Simulation summary

KGdTe4 [P4/nbm], (100) surface, 13.5 Å film / HSE12s / calculated band gap 1.34 eV
Co2PdNi [P-6m2] / r²SCAN / lattice constant a 2.572 Å / lattice constant c 8.311 Å
YSc2Rh3 [P4/mmm] / vdW-DF-cx / density of states within about 0.4 eV of the Fermi level 0.466 states/eV per atom
ScTiN [Pnma], (010) surface, 9.4 Å film / HSE / calculated band gap 0.00 eV
FeCo10Ni [Pmm2] / GGA-PBEsol / density of states within about 0.4 eV of the Fermi level 1.063 states/eV per atom / spin polarisation near the Fermi level -40.51 % / largest spin moment on one atom 2.392 μB
Ta2Si [Pnma], neutral Si vacancy, 24-atom cell, Si-rich / AM05 (remark: doubtful: it includes the strain energy of another functional's geometry) / defect formation energy 3.90 eV
Na3LiS4 [C222] / HSE (remark: doubtful: it includes the strain energy of another functional's geometry) / energy of formation -0.87 eV per atom
LaCo2SiP [I4mm] / r²SCAN / net moment 0.32 μB per atom
CaY3Ag4 [P4/mmm] / GGA-PBEsol / density of states within about 0.4 eV of the Fermi level 0.721 states/eV per atom
Sr6SiSn2 [P-62m], (10-10) facet, 7.5 Å film / r²SCAN / work function 2.44 eV
MgScNi [P4/mmm], (110) facet, 6.7 Å film / HSE / work function 3.52 eV
Au5Cu2 [C2/c], (001) surface, 10.9 Å film / r²SCAN+SOC (remark: doubtful: it includes the strain energy of another functional's geometry) / surface energy 1.06 J/m²